Relaxed structures from a DFT study of Be on Si's site next to interstitial F in SiC (P63mc); 4H polytype, on the hexagonal site of Si

They can include metastable forms, forms that only their symmetry keeps from distorting, and reference structures, such as a clean host or a free molecule. Many lattices were held, and may come from another functional. Learned potentials proposed many of the starting structures, and made any amorphous part.

A supercell with the defect (1 Be, 80 C, 1 F and 79 Si atoms, net moment 1 μB), relaxed in HSE06:
161
Lattice="-6.1558 10.6622 0 7.6948 -2.6655 -10.0772 -12.3116 -5.3311 0" pbc="T T T"
Si -3.082 -5.339 -10.07
Si 0.01 -5.336 -10.069
Si -4.623 -2.667 -10.069
Si -1.54 -2.673 -10.063
Si 1.544 -2.667 -10.069
Si -6.166 0.002 -10.075
Si -3.083 0.002 -10.065
Si 0 -0.001 -10.066
Si 3.081 -0.002 -10.076
Si -4.617 2.671 -10.075
Si -1.537 2.668 -10.072
C -9.237 -0.274 -8.344
C -10.822 2.719 -8.267
C -7.64 2.726 -8.266
C -6.161 -5.323 -8.191
C -3.081 -5.325 -8.182
C -7.688 -2.686 -8.189
C -4.621 -2.661 -8.181
C -1.54 -2.666 -8.178
C 1.544 -2.663 -8.183
C 4.62 -2.669 -8.191
C -6.167 0.006 -8.181
C -3.082 0.004 -8.179
C -0.005 -0.007 -8.18
C 3.079 -0.004 -8.187
C 1.527 2.64 -8.186
C -4.616 2.668 -8.185
C -1.538 2.668 -8.184
C -6.142 5.347 -8.182
C -3.073 5.333 -8.189
C 0.01 5.334 -8.188
Be -9.229 2.162 -7.999
Si -4.624 -6.226 -7.579
Si -6.154 -3.561 -7.557
Si -3.082 -3.555 -7.556
Si 0.004 -3.55 -7.557
Si -7.688 -0.909 -7.558
Si -4.625 -0.882 -7.555
Si -1.545 -0.892 -7.555
Si 1.539 -0.89 -7.558
Si 4.619 -0.893 -7.564
Si -6.189 1.798 -7.578
Si -3.082 1.783 -7.558
Si -0.009 1.766 -7.556
Si 3.077 1.769 -7.559
Si -7.686 4.442 -7.581
Si -4.614 4.444 -7.56
Si -1.533 4.449 -7.561
Si 1.527 4.417 -7.56
Si -3.072 7.109 -7.562
Si 0.034 7.124 -7.581
F -9.229 1.338 -6.717
C -7.695 -6.221 -5.667
C -9.236 -3.556 -5.664
C -6.158 -3.555 -5.66
C -3.083 -3.557 -5.661
C -10.76 -0.885 -5.651
C -4.627 -0.887 -5.66
C -1.545 -0.89 -5.662
C 1.537 -0.889 -5.665
C -12.301 1.778 -5.669
C -6.167 1.781 -5.665
C -3.081 1.779 -5.662
C -0.003 1.777 -5.663
C -10.775 4.434 -5.668
C -7.696 4.435 -5.668
C -4.615 4.443 -5.663
C -1.533 4.446 -5.666
C -6.158 7.108 -5.663
C -3.076 7.107 -5.666
C -7.711 -0.884 -5.65
C -9.235 1.749 -5.29
Si -6.157 -5.333 -5.044
Si -7.697 -2.671 -5.037
Si -4.619 -2.665 -5.038
Si -1.543 -2.667 -5.043
Si -12.307 0.003 -5.038
Si -6.162 0.004 -5.037
Si -3.084 0 -5.043
Si -0.003 -0.001 -5.045
Si 3.078 -0.002 -5.045
Si -10.831 2.697 -4.97
Si -7.638 2.698 -4.969
Si -4.617 2.668 -5.043
Si -1.54 2.67 -5.044
Si 1.538 2.659 -5.037
Si -9.235 5.327 -5.043
Si -6.155 5.332 -5.047
Si -3.073 5.332 -5.046
Si -4.616 7.997 -5.046
Si -1.537 7.996 -5.047
Si -9.235 -0.09 -4.883
C -9.23 -5.33 -3.16
C -3.084 -0.002 -3.157
C -0.005 0 -3.161
C -13.846 2.663 -3.155
C -1.539 2.67 -3.158
C -12.306 5.325 -3.155
C -6.159 5.325 -3.157
C -3.073 5.329 -3.159
C -7.699 7.993 -3.156
C -4.617 7.995 -3.158
C -10.772 -2.669 -3.148
C -7.695 -2.667 -3.148
C -4.618 -2.667 -3.149
C -12.309 0 -3.145
C -6.16 0 -3.145
C -10.78 2.667 -3.1
C -7.688 2.667 -3.1
C -4.618 2.665 -3.15
C -9.233 5.327 -3.149
C -9.235 -0.042 -3.044
Si -10.775 -4.446 -2.53
Si -7.684 -4.442 -2.531
Si -12.311 -1.78 -2.517
Si -9.233 -1.813 -2.471
Si -6.155 -1.779 -2.516
Si -3.077 -1.777 -2.521
Si -13.851 0.889 -2.519
Si -10.781 0.88 -2.482
Si -7.686 0.88 -2.482
Si -4.616 0.889 -2.518
Si -1.547 0.893 -2.537
Si -15.385 3.556 -2.535
Si -12.322 3.559 -2.497
Si -9.233 3.562 -2.493
Si -6.144 3.559 -2.498
Si -3.076 3.554 -2.524
Si -10.771 6.219 -2.519
Si -7.693 6.219 -2.521
Si -4.615 6.211 -2.543
Si -6.161 8.887 -2.536
C -1.555 0.9 -0.657
C -13.829 6.231 -0.653
C -4.617 6.199 -0.658
C -10.773 -4.438 -0.645
C -12.311 -1.775 -0.621
C -9.231 -1.792 -0.592
C -6.152 -1.774 -0.621
C -13.851 0.891 -0.622
C -10.776 0.888 -0.598
C -7.692 0.886 -0.599
C -4.617 0.889 -0.623
C -15.383 3.564 -0.646
C -12.317 3.557 -0.608
C -9.234 3.555 -0.606
C -6.152 3.553 -0.611
C -3.078 3.555 -0.628
C -10.768 6.219 -0.623
C -7.691 6.219 -0.624
C -9.23 8.885 -0.625
C -6.162 8.894 -0.648
Si -4.619 7.994 -0.082
Si -3.076 0.002 -0.005
Si -0.02 0.019 -0.035
Si -1.543 2.665 -0.007
Si -6.155 5.329 -0.001
Si -3.079 5.328 -0.006
Si -15.368 5.354 -0.032
Si -10.769 7.997 -0.002
Si -7.688 7.998 -0.005
